First-principles data

* CdIMgP (space group P3m1), (0001) in-plane biaxial strain of +1%: PET-OMAD-S+D3(BJ) (machine-learned potential) cell volume per atom 29.1 A^3/atom
* Cd8S2Se5Te (space group Pm): rev-vdW-DF2 cell volume per atom 23.2 A^3/atom
* IrPtSi2 (space group Pmc21): PET-MAD-S 1.6 (machine-learned potential) cell volume per atom 14.7 A^3/atom
* GaInTe3 (space group P63/mmc): MACE-MPA-0 (machine-learned potential) cell volume per atom 32.7 A^3/atom
* Se2Sn, atomically thin sheet, uniaxial strain of +2.4% in the sheet plane, transverse to the shortest primitive vector, no Poisson relaxation: PET-OMat-S (machine-learned potential) E_strained − E_unstrained 4.218 meV/atom, σ_2D (uniaxial, tensile positive) 1.264 N/m
* CrO4Ta (space group Cmmm), (001) in-plane biaxial strain of -1%: GGA-PBE maximum first-shell Ta–neighbour separation r_max 2.012 Å, strain along the (001) plane normal 0.637 %
* BrCu2I (space group R3m): PET-OMat-S (machine-learned potential) VRH shear modulus G 11.96 GPa, E_VRH 32.71 GPa, elastic stiffness coefficient c11 62.91 GPa, elastic stiffness coefficient c12 32.42 GPa, elastic stiffness coefficient c13 28.97 GPa, elastic stiffness coefficient c33 64.91 GPa
* CrNbO6PbSr (space group F-43m), (001) in-plane biaxial strain of -2.25%: HSE maximum local spin moment 2.808 Bohr magnetons